Computed values

methylated amorphous SiO2 (a model of SiOCH), with 2.8 Si-CH3 and 1.4 OH per nm², reaction [C4H11O3Si]* + Ru(tmm)(CO)3 → [C4H11O3Si]Ru(tmm)(CO)2* + CO (Ru(tmm)(CO)3 = tricarbonyl(trimethylenemethane)ruthenium) at a full inhibitor layer of butyltrihydroxysilane (bound by Si(nBu)(OH)3 → SiC4H11O3* + H*; 2.8 per nm²), 1.45 nm² cell, gas at 10 Pa; transition-state theory on ωB97M-V//r2SCAN+rVV10 (remark: not checked against measurements; one patch of a glass that a learned potential made; the slab may have a lower form; with estimated vibrations); activation energy from the local Arrhenius slope for gaseous product desorption at 250 °C 0.11 eV; lg(k_des/s⁻¹) for gaseous product desorption, T = 250 °C 12.9